Relaxed structures from a DFT study of Al substituting for Ti at the coincidence interface of C54 TiSi2(001) with bcc Ta(110)

They can include metastable forms and reference structures, such as a clean host or a free molecule. Learned potentials proposed many of the starting structures, and made any amorphous part.

A periodic cell (AlSi72Ta60Ti35), relaxed in r2SCAN with the first 33 atoms held:
168
Lattice="7.1153 4.1324 0 -7.2 12.3972 0 -0.6965 -0.1469 22.2986" pbc="T T T"
Ta 2.035 4.507 18.835
Ta 0.564 1.54 19.219
Ta -2.115 6.433 19.221
Ta 0.659 7.025 19.24
Ta 3.507 7.469 19.218
Ta -0.79 9.544 19.167
Ta -2.353 11.867 19.162
Ta -3.794 14.383 19.241
Ta -1.022 14.981 19.207
Ta -0.773 4.052 19.287
Ta 4.842 4.965 19.277
Ta -3.633 8.828 19.296
Ta 0.491 12.584 19.294
Ta 2.095 10.055 19.424
Ta -5.242 11.346 19.424
Si 4.44 3.232 21.324
Si -0.367 5.791 21.334
Si -2.848 10.268 21.32
Si -0.292 11.151 21.319
Si 2.057 1.671 21.457
Si -0.278 2.968 21.527
Ti 2.036 4.512 21.451
Si 4.355 6.055 21.519
Si -3.042 7.256 21.472
Si 2.013 7.353 21.452
Si -0.079 14.169 21.454
Ti -0.282 0.277 21.595
Ti -2.762 4.611 21.595
Ti -0.439 8.493 21.567
Ti -2.695 12.928 21.564
Ti -5.122 8.642 21.68
Si 1.973 9.988 21.915
Si -5.097 11.433 21.916
Si 3.977 3.994 1.299
Si 1.485 5.323 1.306
Ti -0.863 6.701 1.337
Ti -0.874 15.013 1.311
Ti 1.574 2.576 1.401
Si -0.772 3.963 1.386
Si 6.239 5.363 1.369
Ti 3.888 6.745 1.393
Si 1.532 8.109 1.378
Si -0.93 9.441 1.375
Si -0.803 12.267 1.357
Si -3.272 13.601 1.381
Si -3.205 8.122 1.483
Si 3.901 9.451 1.517
Ti -3.161 10.839 1.53
Ti 1.427 10.872 1.521
Si -5.635 12.268 1.518
Si 1.465 13.594 1.468
Ti -0.837 2.59 3.55
Ti 3.922 2.612 3.512
Si 1.571 4.006 3.521
Si 6.334 3.987 3.495
Si -0.889 5.316 3.55
Si 3.861 5.32 3.489
Ti 1.518 6.711 3.511
Si -0.824 8.117 3.527
Ti -0.854 10.862 3.542
Si -0.898 13.615 3.483
Si 1.518 1.232 3.589
Ti -3.214 6.714 3.599
Si 3.939 8.098 3.587
Si 1.487 9.426 3.574
Si -3.25 9.451 3.632
Ti -5.601 10.857 3.594
Si -3.208 12.275 3.583
Si 1.557 12.258 3.589
Ti 5.096 4.671 5.62
Si 2.752 6.045 5.621
Si -6.867 11.581 5.645
Ti 0.31 12.928 5.649
Si -2.05 14.261 5.608
Si 0.388 1.934 5.716
Si -2.065 3.274 5.717
Si 2.695 3.255 5.66
Ti 0.355 4.66 5.713
Si -4.446 7.411 5.674
Si 0.298 7.416 5.669
Ti 2.71 8.79 5.709
Si -4.381 10.198 5.714
Si 0.375 10.18 5.694
Si -2.084 11.516 5.715
Ti -4.45 12.921 5.694
Si -1.969 6.051 5.759
Ti -2.028 8.77 5.754
Si 5.163 3.217 7.64
Si 0.315 14.347 7.688
Si 2.774 1.908 7.832
Ti 2.588 4.663 7.772
Si 5.103 6.016 7.798
Si 0.253 6.165 7.766
Si 2.678 7.327 7.785
Ti -4.273 8.779 7.796
Si 2.771 10.255 7.794
Si 0.339 11.559 7.802
Ti 0.369 0.512 7.864
Si 0.222 3.252 7.912
Ti 0.412 8.823 7.88
Si -1.906 10.193 7.919
Si -4.446 11.546 7.858
Ti -2.044 12.94 7.857
Ti -2.115 4.637 7.967
Si -2.026 7.323 7.974
Si 4.017 3.844 9.559
Si -5.641 9.567 9.62
Si 2.824 8.85 9.811
Ti 1.45 2.294 9.94
Ti 3.84 6.517 9.94
Ti 1.582 11.054 9.945
Ti -0.889 14.969 9.859
Ti -3.138 11.09 9.96
Si 6.078 5.188 10.088
Al 0.779 6.999 10.075
Si -5.651 12.024 10.141
Si -0.643 12.351 10.078
Si -3.239 13.766 10.131
Si -0.914 3.829 10.203
Si -1.843 6.188 10.215
Si -0.68 9.523 10.183
Si -3.47 8.562 10.339
Si 1.932 4.712 10.435
Ta 4.149 3.543 12.077
Ta -5.845 9.848 12.115
Ta -2.935 4.842 12.182
Ta -0.129 5.498 12.236
Ta -1.459 7.892 12.195
Ta 1.341 8.631 12.16
Ta -1.502 2.404 12.289
Ta -0.169 10.996 12.279
Ta -7.261 12.344 12.291
Ta -4.438 12.884 12.264
Ta -1.631 13.431 12.288
Ta 2.694 6.13 12.406
Ta -4.351 7.319 12.405
Ta -2.988 10.279 12.443
Ta 1.316 3.079 12.459
Ta 0.6 1.417 14.636
Ta -0.808 3.965 14.606
Ta 2.055 4.518 14.603
Ta 4.876 5.043 14.561
Ta -2.217 6.425 14.581
Ta 0.611 7.038 14.565
Ta 3.499 7.596 14.607
Ta -3.72 8.896 14.648
Ta -0.838 9.466 14.61
Ta 1.99 10.013 14.629
Ta -5.17 11.346 14.599
Ta -2.308 11.946 14.633
Ta 0.557 12.494 14.601
Ta -3.732 14.412 14.557
Ta -0.906 14.959 14.596
Ta 2.794 6.085 16.845
Ta -1.511 2.435 16.916
Ta 1.298 2.929 16.856
Ta 4.182 3.516 16.866
Ta -2.925 4.939 16.901
Ta -0.108 5.502 16.877
Ta -1.517 7.946 16.89
Ta 1.331 8.561 16.915
Ta -3.029 10.408 16.913
Ta -0.132 11.003 16.913
Ta -7.312 12.332 16.896
Ta -4.473 12.846 16.92
Ta -1.618 13.456 16.878
Ta -4.41 7.393 16.963
Ta -5.86 9.873 16.958

A periodic cell (AlSi72Ta60Ti35), relaxed in r2SCAN with the first 33 atoms held:
168
Lattice="7.1153 4.1324 0 -7.2 12.3972 0 -0.6965 -0.1469 22.2986" pbc="T T T"
Ta 2.035 4.507 18.835
Ta 0.564 1.54 19.219
Ta -2.115 6.433 19.221
Ta 0.659 7.025 19.24
Ta 3.507 7.469 19.218
Ta -0.79 9.544 19.167
Ta -2.353 11.867 19.162
Ta -3.794 14.383 19.241
Ta -1.022 14.981 19.207
Ta -0.773 4.052 19.287
Ta 4.842 4.965 19.277
Ta -3.633 8.828 19.296
Ta 0.491 12.584 19.294
Ta 2.095 10.055 19.424
Ta -5.242 11.346 19.424
Si 4.44 3.232 21.324
Si -0.367 5.791 21.334
Si -2.848 10.268 21.32
Si -0.292 11.151 21.319
Si 2.057 1.671 21.457
Si -0.278 2.968 21.527
Ti 2.036 4.512 21.451
Si 4.355 6.055 21.519
Si -3.042 7.256 21.472
Si 2.013 7.353 21.452
Si -0.079 14.169 21.454
Ti -0.282 0.277 21.595
Ti -2.762 4.611 21.595
Ti -0.439 8.493 21.567
Ti -2.695 12.928 21.564
Ti -5.122 8.642 21.68
Si 1.973 9.988 21.915
Si -5.097 11.433 21.916
Si 3.987 4.003 1.291
Si 1.496 5.334 1.288
Ti -0.851 6.719 1.328
Ti -0.866 15.022 1.311
Ti 1.585 2.578 1.386
Si -0.764 3.974 1.374
Si 6.249 5.373 1.366
Ti 3.899 6.76 1.389
Si 1.542 8.127 1.372
Si -0.918 9.459 1.371
Si -0.791 12.28 1.351
Si -3.263 13.607 1.378
Si -3.196 8.133 1.488
Si 3.911 9.471 1.52
Ti -3.151 10.848 1.531
Ti 1.438 10.887 1.522
Si -5.627 12.271 1.517
Si 1.476 13.605 1.473
Ti -0.821 2.605 3.537
Ti 3.947 2.623 3.498
Si 1.604 4.015 3.47
Si 6.349 4.002 3.494
Si -0.882 5.341 3.518
Si 3.886 5.328 3.482
Ti 1.542 6.717 3.482
Si -0.815 8.138 3.515
Ti -0.834 10.881 3.534
Si -0.878 13.627 3.483
Si 1.542 1.24 3.577
Ti -3.191 6.728 3.615
Si 3.961 8.12 3.588
Si 1.513 9.44 3.572
Si -3.226 9.466 3.645
Ti -5.58 10.87 3.602
Si -3.186 12.292 3.582
Si 1.585 12.272 3.595
Si 2.696 3.282 5.63
Ti 0.377 4.645 5.601
Ti 5.116 4.696 5.628
Si 2.776 6.072 5.612
Si 0.343 7.457 5.598
Si -6.842 11.614 5.648
Si -2.03 14.29 5.604
Si 0.414 1.951 5.695
Si -2.043 3.283 5.729
Si -4.413 7.426 5.701
Ti 2.738 8.799 5.723
Si -4.355 10.215 5.729
Si 0.399 10.224 5.669
Si -2.063 11.538 5.713
Ti -4.432 12.945 5.697
Ti 0.337 12.956 5.65
Si -1.94 6.041 5.794
Ti -1.995 8.786 5.774
Si 5.196 3.253 7.65
Si 0.323 6.083 7.573
Si 0.329 14.384 7.686
Si 2.87 1.985 7.79
Si 0.241 3.272 7.81
Ti 2.61 4.7 7.764
Si 5.127 6.034 7.829
Si 2.61 7.321 7.835
Ti -4.226 8.795 7.818
Ti 0.418 8.868 7.792
Si 2.801 10.258 7.82
Si 0.359 11.584 7.803
Ti 0.392 0.556 7.874
Si -1.87 10.246 7.919
Si -4.418 11.577 7.866
Ti -2.028 12.974 7.856
Ti -2.046 4.634 8.042
Si -1.909 7.341 8.048
Si 4.069 3.919 9.571
Si -5.653 9.555 9.613
Ti 0.563 6.956 9.834
Si 2.657 8.751 9.822
Al 1.484 2.148 9.859
Ti -0.867 15.007 9.864
Ti 3.837 6.519 9.98
Ti -3.117 11.109 9.971
Ti 1.595 11.055 9.955
Si 6.095 5.215 10.139
Si -0.638 12.381 10.098
Si -3.154 13.777 10.13
Si -0.614 9.443 10.193
Si -5.649 11.965 10.165
Si -0.939 3.901 10.325
Si -1.985 6.268 10.346
Si 1.837 4.671 10.405
Si -3.493 8.608 10.394
Ta 4.141 3.551 12.094
Ta -5.867 9.801 12.124
Ta -2.992 4.82 12.205
Ta 1.298 8.557 12.157
Ta -4.453 12.898 12.244
Ta -1.561 2.383 12.342
Ta -0.144 5.481 12.263
Ta -1.476 7.924 12.265
Ta -0.182 10.981 12.276
Ta -7.293 12.293 12.323
Ta -1.636 13.434 12.311
Ta 1.257 3.02 12.367
Ta 2.673 6.065 12.434
Ta -4.351 7.296 12.414
Ta -3.016 10.316 12.471
Ta 0.579 1.434 14.612
Ta -0.839 3.961 14.609
Ta 2.012 4.486 14.596
Ta 4.845 5.021 14.581
Ta -2.249 6.415 14.61
Ta 0.588 7.014 14.575
Ta 3.464 7.581 14.616
Ta -0.85 9.466 14.624
Ta 1.968 10.004 14.636
Ta -5.185 11.351 14.596
Ta -2.326 11.944 14.648
Ta 0.547 12.482 14.607
Ta -3.76 14.408 14.553
Ta -0.92 14.948 14.612
Ta -3.737 8.894 14.666
Ta 2.774 6.076 16.847
Ta -1.526 2.429 16.926
Ta 1.282 2.926 16.855
Ta 4.166 3.51 16.868
Ta -2.941 4.932 16.914
Ta -0.126 5.493 16.881
Ta -1.53 7.946 16.901
Ta 1.319 8.558 16.922
Ta -3.042 10.411 16.918
Ta -0.138 11.004 16.917
Ta -7.322 12.332 16.895
Ta -4.486 12.849 16.919
Ta -1.628 13.453 16.885
Ta -4.417 7.393 16.971
Ta -5.866 9.872 16.959

A periodic cell (AlSi72Ta60Ti35), relaxed in r2SCAN with the first 33 atoms held:
168
Lattice="7.1153 4.1324 0 -7.2 12.3972 0 -0.6965 -0.1469 22.2986" pbc="T T T"
Ta 2.035 4.507 18.835
Ta 0.564 1.54 19.219
Ta -2.115 6.433 19.221
Ta 0.659 7.025 19.24
Ta 3.507 7.469 19.218
Ta -0.79 9.544 19.167
Ta -2.353 11.867 19.162
Ta -3.794 14.383 19.241
Ta -1.022 14.981 19.207
Ta -0.773 4.052 19.287
Ta 4.842 4.965 19.277
Ta -3.633 8.828 19.296
Ta 0.491 12.584 19.294
Ta 2.095 10.055 19.424
Ta -5.242 11.346 19.424
Si 4.44 3.232 21.324
Si -0.367 5.791 21.334
Si -2.848 10.268 21.32
Si -0.292 11.151 21.319
Si 2.057 1.671 21.457
Si -0.278 2.968 21.527
Ti 2.036 4.512 21.451
Si 4.355 6.055 21.519
Si -3.042 7.256 21.472
Si 2.013 7.353 21.452
Si -0.079 14.169 21.454
Ti -0.282 0.277 21.595
Ti -2.762 4.611 21.595
Ti -0.439 8.493 21.567
Ti -2.695 12.928 21.564
Ti -5.122 8.642 21.68
Si 1.973 9.988 21.915
Si -5.097 11.433 21.916
Si 3.973 3.996 1.301
Si 1.481 5.319 1.293
Ti -0.869 6.703 1.332
Si -0.805 12.274 1.349
Ti -0.878 15.016 1.31
Ti 1.569 2.57 1.396
Si -0.779 3.96 1.386
Si 6.233 5.361 1.371
Ti 3.883 6.745 1.392
Si 1.529 8.107 1.372
Si -0.934 9.443 1.361
Si -3.275 13.607 1.379
Si -3.213 8.119 1.488
Si 3.896 9.452 1.52
Ti -3.164 10.839 1.533
Ti 1.421 10.874 1.514
Si -5.638 12.266 1.52
Si 1.461 13.596 1.466
Ti 3.91 2.613 3.514
Si 1.567 4.002 3.498
Si 6.318 3.988 3.499
Si -0.91 5.324 3.53
Si 3.844 5.319 3.493
Ti 1.506 6.703 3.491
Si -0.843 8.123 3.517
Ti -0.872 10.866 3.515
Si -0.917 13.615 3.479
Si 1.506 1.23 3.589
Ti -0.854 2.591 3.554
Ti -3.226 6.714 3.609
Si 3.923 8.103 3.595
Si -3.259 9.449 3.642
Si 1.477 9.417 3.556
Ti -5.611 10.856 3.598
Si -3.223 12.284 3.579
Si 1.552 12.264 3.582
Ti 0.324 4.627 5.644
Ti 5.077 4.681 5.63
Si 2.718 6.054 5.639
Si 0.294 7.414 5.611
Si 0.358 10.2 5.637
Si -6.872 11.591 5.649
Ti 0.308 12.943 5.641
Si -2.061 14.279 5.609
Si 0.367 1.933 5.719
Si -2.1 3.269 5.729
Si 2.665 3.264 5.664
Si -4.466 7.416 5.684
Ti 2.68 8.786 5.723
Si -4.391 10.198 5.728
Si -2.088 11.523 5.699
Ti -4.46 12.922 5.699
Si -2.002 6.024 5.793
Ti -2.033 8.77 5.778
Si 0.256 6.064 7.623
Si 5.119 3.238 7.66
Si 0.266 11.563 7.743
Si 0.248 14.35 7.676
Si 2.757 1.927 7.832
Ti 2.541 4.678 7.805
Si 5.044 6.02 7.819
Si 2.556 7.325 7.847
Ti -4.281 8.77 7.82
Ti 0.349 8.854 7.775
Si 2.736 10.245 7.812
Ti -2.058 12.947 7.846
Ti 0.341 0.53 7.867
Si 0.188 3.267 7.909
Si -1.921 10.233 7.9
Si -4.446 11.558 7.855
Ti -2.188 4.641 8.028
Si -2.007 7.319 8.036
Si 3.97 3.859 9.589
Si -5.604 9.752 9.595
Ti 0.621 7.013 9.846
Si 2.688 8.844 9.832
Ti 1.444 2.326 9.946
Al 1.493 11.165 9.922
Ti -0.876 15.011 9.866
Ti 3.802 6.547 9.98
Ti -3.149 11.085 9.962
Si -0.766 12.405 10.03
Si 6.061 5.22 10.091
Si -3.205 13.77 10.143
Si -0.906 3.864 10.219
Si -0.736 9.401 10.202
Si -5.644 12.113 10.152
Si -1.919 6.213 10.314
Si -3.469 8.585 10.377
Si 1.87 4.77 10.467
Ta 4.176 3.552 12.09
Ta 1.336 8.556 12.13
Ta -5.781 9.917 12.12
Ta -2.919 4.779 12.199
Ta -0.153 11.006 12.2
Ta -1.471 2.398 12.304
Ta -0.106 5.481 12.256
Ta -4.352 7.251 12.347
Ta -1.471 7.865 12.265
Ta -7.247 12.359 12.304
Ta -4.408 12.898 12.282
Ta -1.583 13.452 12.292
Ta 1.35 3.072 12.488
Ta 2.72 6.093 12.487
Ta -2.94 10.288 12.452
Ta -0.791 3.959 14.618
Ta 2.065 4.505 14.632
Ta 4.895 5.039 14.581
Ta -2.221 6.408 14.598
Ta 0.616 7.031 14.568
Ta 3.511 7.596 14.628
Ta -3.708 8.879 14.64
Ta -0.82 9.473 14.594
Ta 2.008 10.016 14.601
Ta -5.149 11.339 14.594
Ta -2.29 11.946 14.63
Ta 0.578 12.485 14.56
Ta -3.711 14.403 14.573
Ta -0.883 14.957 14.599
Ta 0.616 1.414 14.651
Ta -1.506 2.431 16.929
Ta 1.304 2.923 16.868
Ta 4.189 3.509 16.874
Ta -2.921 4.937 16.913
Ta -0.104 5.505 16.888
Ta 2.797 6.087 16.857
Ta -1.515 7.95 16.891
Ta 1.331 8.571 16.912
Ta -5.846 9.866 16.95
Ta -3.016 10.402 16.913
Ta -0.12 11.007 16.901
Ta -7.304 12.325 16.901
Ta -4.465 12.838 16.926
Ta -1.606 13.448 16.876
Ta -4.403 7.393 16.955

A periodic cell (AlSi72Ta60Ti35), relaxed in r2SCAN with the first 33 atoms held:
168
Lattice="7.1153 4.1324 0 -7.2 12.3972 0 -0.6965 -0.1469 22.2986" pbc="T T T"
Ta 2.035 4.507 18.835
Ta 0.564 1.54 19.219
Ta -2.115 6.433 19.221
Ta 0.659 7.025 19.24
Ta 3.507 7.469 19.218
Ta -0.79 9.544 19.167
Ta -2.353 11.867 19.162
Ta -3.794 14.383 19.241
Ta -1.022 14.981 19.207
Ta -0.773 4.052 19.287
Ta 4.842 4.965 19.277
Ta -3.633 8.828 19.296
Ta 0.491 12.584 19.294
Ta 2.095 10.055 19.424
Ta -5.242 11.346 19.424
Si 4.44 3.232 21.324
Si -0.367 5.791 21.334
Si -2.848 10.268 21.32
Si -0.292 11.151 21.319
Si 2.057 1.671 21.457
Si -0.278 2.968 21.527
Ti 2.036 4.512 21.451
Si 4.355 6.055 21.519
Si -3.042 7.256 21.472
Si 2.013 7.353 21.452
Si -0.079 14.169 21.454
Ti -0.282 0.277 21.595
Ti -2.762 4.611 21.595
Ti -0.439 8.493 21.567
Ti -2.695 12.928 21.564
Ti -5.122 8.642 21.68
Si 1.973 9.988 21.915
Si -5.097 11.433 21.916
Si 3.968 3.991 1.303
Si 1.477 5.317 1.292
Ti -0.871 6.699 1.33
Ti -0.882 15.011 1.31
Ti 1.564 2.567 1.394
Si -0.786 3.957 1.384
Si 6.227 5.359 1.366
Ti 3.878 6.741 1.392
Si 1.526 8.107 1.376
Si -0.94 9.439 1.361
Si -0.814 12.268 1.352
Si -3.28 13.604 1.376
Si -3.219 8.113 1.485
Si 3.893 9.448 1.519
Ti -3.169 10.835 1.528
Ti 1.414 10.868 1.516
Si -5.642 12.265 1.516
Si 1.457 13.591 1.463
Ti -0.866 2.586 3.548
Ti 3.896 2.605 3.517
Si 1.555 3.997 3.498
Si 6.302 3.986 3.495
Si -0.916 5.32 3.53
Si 3.832 5.313 3.49
Ti 1.495 6.7 3.491
Si -0.851 8.118 3.514
Ti -0.879 10.863 3.52
Si -0.926 13.612 3.479
Si 1.489 1.225 3.587
Ti -3.237 6.711 3.608
Si 3.909 8.099 3.591
Si -3.271 9.443 3.623
Si 1.462 9.42 3.566
Ti -5.63 10.852 3.585
Si -3.239 12.279 3.574
Si 1.537 12.257 3.585
Ti 0.316 4.618 5.646
Ti 5.056 4.664 5.627
Si 2.703 6.049 5.638
Si 0.28 7.417 5.618
Si -6.897 11.579 5.631
Ti 0.278 12.926 5.644
Si -2.087 14.249 5.616
Si 0.35 1.925 5.713
Si 2.648 3.256 5.663
Si -4.482 7.396 5.68
Si 5.003 7.391 5.719
Ti 2.671 8.78 5.721
Si -4.404 10.183 5.696
Si 0.325 10.197 5.671
Si -2.126 11.508 5.694
Ti -4.479 12.909 5.697
Si -2.002 6.011 5.78
Ti -2.061 8.752 5.753
Si 0.228 6.072 7.628
Si 5.083 3.216 7.654
Si 0.209 14.349 7.666
Si 2.715 1.907 7.834
Ti 2.519 4.678 7.803
Si 5.038 6.021 7.806
Si 2.536 7.325 7.844
Ti -4.314 8.768 7.779
Ti 0.318 8.87 7.811
Si -1.942 10.238 7.84
Si 2.721 10.247 7.805
Si -4.565 11.498 7.824
Si 0.285 11.571 7.819
Ti 0.319 0.508 7.859
Si 0.173 3.253 7.908
Ti -2.103 12.924 7.872
Ti -2.174 4.617 7.999
Si -2.013 7.298 8.038
Si 3.979 3.907 9.586
Si -5.749 9.561 9.576
Si 2.697 8.803 9.831
Ti 0.644 6.998 9.871
Ti 1.579 11.083 9.949
Al -3.174 11.312 9.903
Ti -0.932 14.965 9.859
Ti 1.419 2.306 9.954
Ti 3.809 6.54 9.98
Si 6.072 5.196 10.105
Si -5.753 12.057 10.12
Si -0.641 12.362 10.127
Si -0.915 3.897 10.218
Si -3.269 13.88 10.155
Si -1.93 6.259 10.318
Si -0.526 9.414 10.281
Si -3.51 8.739 10.362
Si 1.861 4.757 10.471
Ta 4.178 3.584 12.1
Ta -5.834 9.81 12.103
Ta -2.915 4.82 12.199
Ta 1.377 8.562 12.178
Ta -4.429 12.866 12.233
Ta -1.468 2.41 12.299
Ta -0.099 5.487 12.264
Ta -1.429 7.926 12.251
Ta -0.093 11.002 12.313
Ta -7.258 12.329 12.312
Ta -1.614 13.468 12.307
Ta -4.294 7.312 12.372
Ta -2.919 10.351 12.37
Ta 1.354 3.057 12.49
Ta 2.733 6.094 12.479
Ta 0.622 1.409 14.648
Ta -0.785 3.964 14.617
Ta 2.078 4.499 14.632
Ta 4.904 5.041 14.582
Ta -2.199 6.429 14.6
Ta 0.636 7.027 14.59
Ta 3.523 7.598 14.628
Ta -3.674 8.899 14.636
Ta -0.799 9.47 14.62
Ta 2.026 10.023 14.629
Ta -5.134 11.328 14.581
Ta -2.278 11.921 14.61
Ta 0.6 12.503 14.604
Ta -3.712 14.386 14.56
Ta -0.885 14.95 14.606
Ta -1.502 2.429 16.926
Ta 1.315 2.915 16.863
Ta 4.192 3.507 16.873
Ta -2.913 4.939 16.913
Ta -0.097 5.497 16.888
Ta 2.806 6.082 16.857
Ta -1.498 7.948 16.895
Ta 1.347 8.568 16.929
Ta -3.011 10.4 16.909
Ta -0.111 11.005 16.916
Ta -7.298 12.327 16.899
Ta -4.459 12.833 16.919
Ta -1.606 13.448 16.879
Ta -4.386 7.402 16.957
Ta -5.841 9.869 16.954

A periodic cell (AlSi72Ta60Ti35), relaxed in r2SCAN with the first 33 atoms held:
168
Lattice="7.1153 4.1324 0 -7.2 12.3972 0 -0.6965 -0.1469 22.2986" pbc="T T T"
Ta 2.035 4.507 18.835
Ta 0.564 1.54 19.219
Ta -2.115 6.433 19.221
Ta 0.659 7.025 19.24
Ta 3.507 7.469 19.218
Ta -0.79 9.544 19.167
Ta -2.353 11.867 19.162
Ta -3.794 14.383 19.241
Ta -1.022 14.981 19.207
Ta -0.773 4.052 19.287
Ta 4.842 4.965 19.277
Ta -3.633 8.828 19.296
Ta 0.491 12.584 19.294
Ta 2.095 10.055 19.424
Ta -5.242 11.346 19.424
Si 4.44 3.232 21.324
Si -0.367 5.791 21.334
Si -2.848 10.268 21.32
Si -0.292 11.151 21.319
Si 2.057 1.671 21.457
Si -0.278 2.968 21.527
Ti 2.036 4.512 21.451
Si 4.355 6.055 21.519
Si -3.042 7.256 21.472
Si 2.013 7.353 21.452
Si -0.079 14.169 21.454
Ti -0.282 0.277 21.595
Ti -2.762 4.611 21.595
Ti -0.439 8.493 21.567
Ti -2.695 12.928 21.564
Ti -5.122 8.642 21.68
Si 1.973 9.988 21.915
Si -5.097 11.433 21.916
Si 3.984 3.993 1.293
Si 1.489 5.323 1.292
Ti -0.855 6.709 1.333
Ti -0.87 15.014 1.309
Ti 1.577 2.572 1.392
Si -0.772 3.965 1.378
Si 6.241 5.363 1.366
Ti 3.891 6.749 1.388
Si 1.539 8.118 1.371
Si -0.924 9.448 1.374
Si -0.799 12.272 1.355
Si -3.267 13.603 1.38
Si -3.202 8.123 1.489
Si 3.906 9.462 1.518
Ti -3.157 10.839 1.532
Ti 1.43 10.878 1.522
Si -5.632 12.265 1.518
Si 1.468 13.594 1.471
Ti -0.827 2.595 3.537
Ti 3.931 2.614 3.512
Si 1.591 4.004 3.49
Si 6.342 3.992 3.493
Si -0.882 5.327 3.531
Si 3.871 5.314 3.479
Ti 1.532 6.707 3.482
Si -0.819 8.126 3.521
Ti -0.843 10.87 3.538
Si -0.891 13.62 3.484
Si 1.528 1.228 3.582
Ti -3.2 6.717 3.615
Si 3.948 8.111 3.581
Si 1.499 9.428 3.572
Si -3.234 9.452 3.646
Ti -5.589 10.856 3.598
Si -3.201 12.281 3.581
Si 1.575 12.261 3.595
Ti 0.363 4.622 5.644
Ti 5.091 4.677 5.623
Si 2.764 6.051 5.611
Si 0.339 7.424 5.614
Si -6.861 11.582 5.636
Ti 0.319 12.934 5.649
Si -2.051 14.268 5.614
Si 0.384 1.932 5.701
Si -2.072 3.274 5.702
Si 2.693 3.267 5.661
Si -4.428 7.415 5.7
Ti 2.727 8.789 5.722
Si -4.37 10.196 5.729
Si 0.389 10.207 5.674
Si -2.078 11.52 5.714
Ti -4.443 12.923 5.694
Si -1.957 6.028 5.79
Ti -2.004 8.763 5.778
Si 5.193 3.24 7.642
Si 0.286 6.058 7.612
Si 0.31 14.357 7.689
Ti 0.366 0.525 7.849
Si 2.762 1.918 7.806
Ti 2.589 4.699 7.808
Si 5.137 6.024 7.763
Si 2.591 7.326 7.809
Ti -4.249 8.781 7.824
Ti 0.411 8.855 7.802
Si 2.775 10.251 7.821
Si 0.348 11.578 7.813
Si 0.229 3.255 7.902
Si -1.886 10.224 7.915
Si -4.451 11.548 7.865
Ti -2.041 12.941 7.856
Ti -2.108 4.63 8.019
Si -1.935 7.315 8.036
Si 3.938 3.67 9.559
Si -5.666 9.569 9.621
Ti 0.586 6.995 9.849
Si 2.641 8.719 9.817
Ti 1.506 2.294 9.937
Al 3.941 6.49 9.941
Ti -0.914 14.961 9.868
Si -0.913 1.037 10.034
Ti 1.587 11.034 9.963
Ti -3.136 11.063 9.963
Si -5.69 12.033 10.146
Si -0.656 12.344 10.082
Si -0.678 3.988 10.234
Si -0.646 9.457 10.192
Si -3.225 13.694 10.154
Si -1.927 6.24 10.299
Si -3.536 8.59 10.409
Si 1.885 4.738 10.478
Ta 4.084 3.461 12.092
Ta -5.865 9.849 12.122
Ta -1.498 2.411 12.188
Ta -2.974 4.84 12.153
Ta -1.493 7.924 12.247
Ta 1.277 8.606 12.161
Ta -0.102 5.557 12.283
Ta -0.192 10.991 12.279
Ta -7.312 12.33 12.295
Ta -4.47 12.873 12.282
Ta -1.644 13.413 12.308
Ta 2.74 6.132 12.412
Ta 1.261 3.081 12.461
Ta -4.371 7.313 12.452
Ta -3.023 10.304 12.481
Ta 4.864 5.052 14.524
Ta 0.583 1.421 14.632
Ta -0.823 3.961 14.578
Ta 2.045 4.524 14.609
Ta -2.238 6.417 14.588
Ta 0.605 7.039 14.575
Ta 3.479 7.595 14.588
Ta -0.855 9.467 14.627
Ta 1.968 10.007 14.645
Ta -5.19 11.346 14.608
Ta 0.543 12.49 14.611
Ta -3.753 14.409 14.566
Ta -0.926 14.957 14.601
Ta -3.735 8.892 14.675
Ta -2.325 11.948 14.654
Ta 2.792 6.086 16.843
Ta -1.519 2.433 16.905
Ta 1.287 2.932 16.858
Ta 4.17 3.521 16.861
Ta -2.929 4.931 16.898
Ta -0.112 5.496 16.878
Ta -1.53 7.94 16.902
Ta 1.321 8.561 16.923
Ta -3.036 10.406 16.925
Ta -0.139 11.004 16.923
Ta -7.326 12.337 16.893
Ta -4.482 12.848 16.927
Ta -1.623 13.458 16.887
Ta -4.417 7.388 16.976
Ta -5.867 9.876 16.963
